Task: estimate the r²SCAN+U+rVV10 result for LiMnTiBr6 (P312).
Answer: V/N 26.2 Å³ per atom

Task: estimate the r²SCAN+rVV10 result for Mg2PCl (Pna2_1).
Answer: V/N 24.5 Å³ per atom

Task: estimate the r²SCAN+rVV10 result for KBiHfS4 (P2_1/m).
Answer: V/N 28.0 Å³ per atom

Q: What does r²SCAN+U give for K2Ti4F13 (I4mm)?
A: The V/N is 13.9 Å³ per atom.